DFT results

| crystal | case | functional | remark | result |
|---|---|---|---|---|
| the intermediate in the aqueous oxidation of the Si-H bond of Si(SiH3)(OH)2-H (a cluster model of silicon) by H2O2 with HF | 3 further explicit waters, etchant at 1 mol/L, its parts already together, multistep oxidation; at this point: adduct | ωB97M-V/SMD//B3LYP-D4 | - | Wiberg bond order (WBO) of the silicon–hydrogen bond to the leaving group 0.85; IAO atomic charge at the Si centre 1.24 e; IAO charge q(H) of the leaving atom -0.22 e |
| second transition state in the aqueous cleavage of the Si-H bond of SiH(NH2)2-H (a cluster model of hydrogen-rich nitride or polysilazane) by F⁻ | 3 further explicit waters, etchant at 1 mol/L, associative path; at this point: Si-F forms | ωB97M-V/SMD//B3LYP-D4 | - | Wiberg bond order (WBO) of the silicon–hydrogen bond to the leaving group 0.81; IAO atomic charge at the Si centre 1.29 e; IAO charge q(H) of the leaving atom -0.26 e; Wiberg bond index of the forming Si–F bond 0.16 |
| intermediate in the aqueous oxidation of the Si-H bond of Si(OSiH3)2(SiH3)-H (a cluster model of silicon's native oxide) by H2SO5 | 3 further explicit waters, etchant at 1 mol/L, its parts already together, multistep oxidation; at this point: adduct | ωB97M-V/SMD//B3LYP-D4 | a structure keeps a stray imaginary mode | Wiberg bond order (WBO) of the silicon–hydrogen bond to the leaving group 0.88; IAO atomic charge at the Si centre 1.17 e; IAO charge q(H) of the leaving atom -0.18 e |
| the second transition state in the aqueous oxidation of the Si-H bond of Si(SiH3)F2-H (a cluster model of silicon) by H2O2 with HCl | 3 further explicit waters, etchant at 1 mol/L, its parts already together, multistep oxidation; at this point: Si-O forms, H-O forms, Si-H breaks, O-O breaks and H transfer | ωB97M-V/SMD//B3LYP-D4 | - | Wiberg bond order (WBO) of the silicon–hydrogen bond to the leaving group 0.61; IAO atomic charge at the Si centre 1.40 e; IAO charge q(H) of the leaving atom -0.12 e; Wiberg bond index of the forming Si–O bond 0.05 |
| second transition state in the aqueous cleavage of the Si-H bond of Si(OSiH3)2(SiH3)-H (a cluster model of silicon's native oxide) by HF2⁻ with NH4⁺ | 3 further explicit waters, etchant at 1 mol/L, its parts already together, associative path; at this point: Si-H breaks and H transfer | ωB97M-V/SMD//B3LYP-D4 | - | Wiberg bond order (WBO) of the silicon–hydrogen bond to the leaving group 0.30; IAO atomic charge at the Si centre 1.43 e; IAO charge q(H) of the leaving atom -0.31 e |
| first intermediate in the aqueous cleavage of the Si-H bond of Si(OH)-H on an edge of a ten-atom cage cut from silicon and capped with H, as on a (100) face (a cluster model of silicon) by water (helped by NH3) | 3 further explicit waters, etchant at 1 mol/L, associative path; at this point: adduct | ωB97M-V/SMD//B3LYP-D4 | - | Wiberg bond order (WBO) of the silicon–hydrogen bond to the leaving group 0.85; IAO atomic charge at the Si centre 0.98 e; IAO charge q(H) of the leaving atom -0.19 e |